We ran r2SCAN+rVV10//rev-vdW-DF2 on the dissociation of adsorbed H2 into 2 H adatoms on Mo(110) with CH2CHCHCH2 preadsorbed at 1.8 nm⁻² (1.12 nm² cell) (remark: the same calculation in rev-vdW-DF2 missed its lab check on clean surfaces' barriers; the layer has a lower arrangement that the search missed; the clean surface's value is doubtful) and found that its difference in gas-referenced transition-state energy between the covered and clean surfaces (covered − clean) is 0.00 eV.
When H2O* dissociation to OH* and H* on the Ru(10-15) surface with 1.8 preadsorbed EtCp ligands per nm² (1.69 nm² cell) is calculated with r2SCAN+rVV10//rev-vdW-DF2 (remark: the same calculation in rev-vdW-DF2 missed its lab check on clean surfaces' barriers; the clean surface's cell may differ in width), the difference in gas-referenced transition-state energy between the covered and clean surfaces (covered − clean) is 0.26 eV.
We ran RPBE//rev-vdW-DF2 on the reaction AlH(CH3)2* → Al(CH3)2* + H* on Al-terminated θ-CuAl2(001) precovered with 2.2 Me-amd per nm² (1.83 nm² cell, Me-amd: N,N'-dimethylacetamidinate) (remark: the layer has a lower arrangement that the search missed; the clean surface's cell may differ in width) and found that its difference in gas-referenced transition-state energy between the covered and clean surfaces (covered − clean) is 0.33 eV.
We ran r2SCAN+rVV10//rev-vdW-DF2 on the elementary step Ni(CO)4* → Ni(CO)3* + CO* on NiAl(110) (Al/Ni termination) precovered with 4.3 CO per nm² (0.94 nm² cell) (remark: the same calculation in rev-vdW-DF2 missed its lab check on clean surfaces' barriers; the clean surface was searched harder than the layer; the clean surface's value is doubtful) and found that its difference in gas-referenced transition-state energy between the covered and clean surfaces (covered − clean) is 0.28 eV.
When the reaction Ir(EtCp)(cod)* → Ir(cyclo[CCH2CH2CHCHCH2CH2CH])(EtCp)* + H* on Ir(211) precovered with 7.7 O per nm² (1.82 nm² cell, cod: 1,5-cyclooctadiene) is calculated with RPBE//rev-vdW-DF2 (remark: the barrier may be too high, as the path starts above the reactants' lowest state; the clean surface was searched harder than the layer; it binds differently on the clean surface), the difference in gas-referenced transition-state energy between the covered and clean surfaces (covered − clean) is 3.10 eV.
When the reaction SiH2I2* → SiH2I* + I* on Si-terminated NbSi2(10-12) precovered with 7.8 CH3 per nm² (1.53 nm² cell) is calculated with optB88-vdW//rev-vdW-DF2 (remark: the same calculation in rev-vdW-DF2 missed its lab check on clean surfaces' barriers; the saddle has no imaginary mode on a rigid slab; the surface itself rearranges; the layer rearranges into a higher form than its reference, and a lower one may exist; may include a further rebuilding of the surface; an earlier saddle may be higher; it binds differently on the clean surface), the difference in gas-referenced transition-state energy between the covered and clean surfaces (covered − clean) is 1.83 eV.
When the reaction RhCp(CO)2* + O* → Rh(CO)2* + cyclo[CH(O)CHCHCHCH]* on Rh(211) precovered with 7.9 O per nm² (1.78 nm² cell) is calculated with optB88-vdW//rev-vdW-DF2 (remark: the same calculation in rev-vdW-DF2 missed its lab check on clean surfaces' barriers; the layer rearranges into a higher form than its reference, and a lower one may exist; the clean surface's cell may differ in width), the difference in gas-referenced transition-state energy between the covered and clean surfaces (covered − clean) is 3.00 eV.
We ran r2SCAN+rVV10//rev-vdW-DF2 on the reaction MoH2Cp2* → MoH2(cyclo[CCHCHCHCH])(Cp)* + H* on Si-terminated tetragonal MoSi2(112) precovered with 7.3 H per nm² (1.65 nm² cell) (remark: the same calculation in rev-vdW-DF2 missed its lab check on clean surfaces' barriers; the clean surface's value is doubtful) and found that its difference in gas-referenced transition-state energy between the covered and clean surfaces (covered − clean) is -0.23 eV.
We ran rev-vdW-DF2 on SiH3CH3(ads) → CH3(ads) + SiH3(ads) on Mo3Si(110) (Si termination, F precoverage 17.7 nm⁻²) (1.35 nm² cell) (remark: this method missed its lab check on clean surfaces' barriers; the surface itself rearranges; the layer rearranges into a higher form than its reference, and a lower one may exist; only an estimate, as no saddle converged; it binds differently on the clean surface) and found that its difference in gas-referenced transition-state energy between the covered and clean surfaces (covered − clean) is 4.55 eV.
We ran RPBE//rev-vdW-DF2 on TiBr4(ads) → TiBr3(ads) + Br(ads) on TiSi2(111) (C54 phase, Si termination, I precoverage 5.9 nm⁻²) (1.36 nm² cell) (remark: the layer has a lower arrangement that the search missed; the layer rearranges into a higher form than its reference, and a lower one may exist; only an estimate, as no saddle converged; it binds differently on the clean surface) and found that its difference in gas-referenced transition-state energy between the covered and clean surfaces (covered − clean) is 0.36 eV.
We ran RPBE//rev-vdW-DF2 on the reaction SiH2Cl2* → SiHCl2* + H* on Si-terminated CoSi2(111) precovered with 2.7 Me-amd per nm² (1.49 nm² cell, Me-amd: N,N'-dimethylacetamidinate) (remark: the layer has a lower arrangement that the search missed; the clean surface's cell may differ in width; the clean surface's value is doubtful; it binds differently on the clean surface) and found that its difference in gas-referenced transition-state energy between the covered and clean surfaces (covered − clean) is 0.24 eV.
When SiHCl3* → SiCl3* + H* on Ni/Si-terminated NiSi(111) with 1.9 (EtCp) per nm² already adsorbed (1.54 nm² cell) is calculated with r2SCAN+rVV10//rev-vdW-DF2 (remark: the same calculation in rev-vdW-DF2 missed its lab check on clean surfaces' barriers; the saddle is mainly another motion than the bond's breaking; the clean surface's cell may differ in width), the difference in gas-referenced transition-state energy between the covered and clean surfaces (covered − clean) is -0.09 eV.